Simulation summary

Mg on Si's site next to N on C's site in 4H-SiC in P63mc (4H polytype, charge +1, spin 1, on the hexagonal site of C and the quasi-cubic site of Si, about Cs symmetry, nucleus: Si with 4 C at 1.87 to 1.90 Å, 1.87 Å from the atom with the most spin, mean of 2 alike) was studied in DD-PBE0 on HSE06 geometries (remark: the isotropic part lacks core polarization), where its ²⁹Si a_iso equals 10.4 MHz and its b(²⁹Si) (A∥ = a + 2b) equals -0.73 MHz.